Calculated properties

At the r²SCAN level, Cr2AlB2 (space group Cmmm) shows an atomic volume of 9 Å³/atom.

At the PET-OMAD-S (machine-learned potential) level, cubic VNbC₂ (space group Fd3̄m, cubic) shows a ΔEf of -0.5 eV atom⁻¹.